Calculated properties

Calculations on germanium incorporated on the manganese sublattice (GeMn) (5-fold site) in Mn$_{3}$N$_{2}$ (P4/mmm, #123) (1 out of 24) with MACE-MPA-0 (machine-learned potential) (remark: doubtful: this method may have relaxed the cell to another structure than the given one) yield a substitution energy of 2.6 eV.

With optB88-vdW, we obtain for a (100) film of Rb3NiO2 (about 9 Å thick, with Cs for the outermost Rb) a net magnetic moment of 0.2 μB/atom.

With r²SCAN, we obtain for Hf2VC3 (P-3m1) a volume of 11 Å³/atom.

With r2SCAN+SOC, we obtain for the (100) surface of BaAuSn (Imm2) (9.9 Å film) a work function of 3.0 eV.

Calculations on Ti13Mo13Si2C24 (P1) (far pair) with r2SCAN+SOC (remark: doubtful: it includes the strain energy of another functional's geometry) yield an interaction energy of the pair (negative for attraction) of -1.486 eV.

Calculations on NbMo (Fd-3m) with PBEsol yield a volume of 16 Å³/atom.

With PBEsol, we obtain for the (100) surface of WGe$_{2}$ (Pnma, #62) (12.7 Å thick layer) a work function of 5.0 eV.

Calculations on a neutral tellurium-on-selenium antisite defect (TeSe) (site 5 of 5) in Cd$_{4}$Hg$_{2}$Se$_{5}$Te (Cm, #8) (36-atom host supercell, chemical potentials taken from the elemental phases) with PET-OMAD-S (machine-learned potential) yield a formation energy of 0.4 eV.

With r²SCAN, we obtain for gold incorporated on the ruthenium sublattice (AuRu) (next to 3 Pt and 9 Ru) in Ru$_{5}$Pt (P$\bar{6}$2m, #189) (1 out of 30) a substitution energy of 1.6 eV.

Calculations on a neutral yttrium-on-indium antisite defect (YIn) in Y$_{2}$ScInO (P4/mmm, #123) (30-atom host supercell, chemical potentials taken from the elemental phases) with MACE-MPA-0 (machine-learned potential) yield a formation energy of 2.7 eV.

Calculations on AlVO$_{4}$ (Cmcm, #63) with r2SCAN-L (remark: doubtful: it includes the strain energy of another functional's geometry) yield a formation energy of -2.8 eV/atom.

With HSE06, we obtain for the (001) surface of Li$_{2}$AuSn$_{2}$ (I4$_{1}$/amd, #141) (19.6 Å thick layer) (remark: doubtful) a density of states within about 0.2 eV of the Fermi level of 0.316 states/eV per atom.